formula & space group & case & functional & work function [eV] \\
\hline
orthorhombic Pt2Y3Ge3 & #63 & (0 4 1) surface & DFT-r2SCAN & 3.28 \\
tetragonal IrTi2 & #139 & (1 1 0) surface & DFT-r2SCAN & 4.19 \\
hexagonal SnPd2Sr & #194 & (0001) surface & DFT-r2SCAN & 1.79 \\
orthorhombic TaTiB3 & #63 & (1 0 1) surface & DFT-r2SCAN & 4.26 \\
AcGe & Cmcm & (010) surface & DFT-r2SCAN & 2.48 \\
B2 TcTi & - & (2 1 1) surface & DFT-r2SCAN & 3.97 \\
orthorhombic MnVP & #62 & (1 1 2) surface & DFT-r2SCAN & 4.19 \\
orthorhombic PdBaNa & #62 & (1 0 2) surface & DFT-r2SCAN & 2.33 \\
Ni3Sn-type lanthanum trialuminide & - & (0001) surface & DFT-r2SCAN & 3.35 \\
hexagonal BeNi2Co3Ge3 & #193 & (10-10) surface & DFT-r2SCAN & 4.94 \\
cubic Zn3Ni20B6 & #225 & (1 0 0) surface, spin-restricted & DFT-r2SCAN & 4.67 \\
tetragonal Ta5Se2 & #139 & (0 0 1) surface & r2SCAN+D4 & 3.84 \\
cubic InPd & #221 & (2 2 1) surface & DFT (LDA) & 4.73 \\
monoclinic Ta2HfC3 & #12 & (1 0 -1) surface & DFT-r2SCAN & 3.33 \\
hexagonal Sn2Ti3KSb3 & #191 & (0001) surface & r2SCAN+rVV10 & 3.36 \\
rhombohedral Ta5CN4 & #166 & (01-12) surface & DFT-r2SCAN & 5.00 \\